Computed values

an O vacancy with added H near the interface of amorphous ZrO2 on amorphous Al2O3, 0.6 Å into the amorphous ZrO2 from interface 1
functional: DFT-r2SCAN
remark: one site in one model; a metastable level in HSE06; the glass itself may hold the carrier; the passivant doesn't stay bonded at the defect; a nearby site is lower; a lower state of another sort isn't counted; includes a wider rearrangement of the stack; its depth differs with its charge; the same calculation in HSE06 missed its lab check
thermodynamic charge-state transition energy (+3/+2) measured from the valence band top of amorphous ZrO$_{2}$: 3.09 eV